Simulation summary

H6O2ICl (space group R3m) by AFQMC => energy of cohesion 3.050 eV atom⁻¹
orthorhombic PbSnS2 (lead tin sulfide) (space group Amm2) by AFQMC => energy of cohesion 3.720 eV atom⁻¹
sinoite (Si2N2O) by AFQMC => energy of cohesion 6.229 eV atom⁻¹
trigonal AgGaS2 (silver gallium sulfide) (space group P3m1) by AFQMC => energy of cohesion 3.482 eV atom⁻¹
tetragonal LiGaSe2 (lithium gallium selenide) (space group P-4m2) by AFQMC => energy of cohesion 3.506 eV atom⁻¹
tetragonal LiZn2AlO4 (lithium zinc aluminum oxide) (space group I-42m) by AFQMC => energy of cohesion 4.708 eV atom⁻¹
cubic Ca2CdH6 (calcium cadmium hydride) (space group Fm-3m) by AFQMC => energy of cohesion 2.263 eV atom⁻¹
Cs2H2SSe (space group Pm) by AFQMC => energy of cohesion 2.878 eV atom⁻¹
monoclinic AlSn3C3N (space group Pm) by AFQMC => energy of cohesion 4.905 eV atom⁻¹
wurtzite BP by AFQMC => energy of cohesion 5.253 eV atom⁻¹; vs lab value: BP (F-43m): cohesive energy = 984 kJ/mol (heats of formation)
rhombohedral CdGaAsSe (space group R3m) by AFQMC => energy of cohesion 2.955 eV atom⁻¹
wurtzite ZnS by AFQMC => energy of cohesion 3.229 eV atom⁻¹; vs lab value: ZnS (phase not stated): cohesive energy = 3.18 eV per atom (bulk 3D crystal)
rhombohedral SrCaSSe (space group R3m) by AFQMC => energy of cohesion 4.648 eV atom⁻¹
NaZnBN2 (space group I-4m2) by AFQMC => energy of cohesion 4.051 eV atom⁻¹
tetragonal BaCaTe2 (barium calcium telluride) (space group P4/mmm) by AFQMC => energy of cohesion 4.029 eV atom⁻¹
orthorhombic BSeCl (space group Amm2) by AFQMC => energy of cohesion 3.861 eV atom⁻¹
fluorite-type SrBr2 by AFQMC => energy of cohesion 3.922 eV atom⁻¹; vs lab value: SrBr2 (P4/n): cohesive energy = 271.8 kcal/mol (298 K)
orthorhombic Na2InGaH4 (sodium indium gallium hydride) (space group Amm2) by AFQMC => energy of cohesion 2.261 eV atom⁻¹
trigonal Ba2MgH6 (barium magnesium hydride) (space group P-3m1) by AFQMC => energy of cohesion 2.729 eV atom⁻¹
monoclinic InAl3P2SbAs (space group Cm) by AFQMC => energy of cohesion 3.733 eV atom⁻¹
trigonal SrGeSeO6 (space group P312) by AFQMC => energy of cohesion 4.534 eV atom⁻¹
trigonal CsGaNH (space group P3m1) by AFQMC => energy of cohesion 2.900 eV atom⁻¹
monoclinic Al4N3P (space group Pm) by AFQMC => energy of cohesion 5.216 eV atom⁻¹
monoclinic SrMgO4 (strontium magnesium oxide) (space group C2) by AFQMC => energy of cohesion 4.222 eV atom⁻¹